{"compound": "AsBaF", "space_group": "Cmcm", "system": "ε_biax = +1% in the (001) plane", "method": "HSEsol+SOC", "energy relative to the unstrained cell [meV/atom]": 1.608, "mean in-plane stress, positive in tension [GPa]": 1.037}
{"compound": "EuLaPo2", "space_group": "P4/mmm", "system": "shear strain of +2.25% between the [001] and [100] directions", "method": "PBEsol+SOC", "density of states within about 0.2 eV of the Fermi level [states/eV per atom]": 0.682, "largest spin moment on one atom [μB]": 6.586, "largest orbital moment on one atom, in size [μB]": 0.141}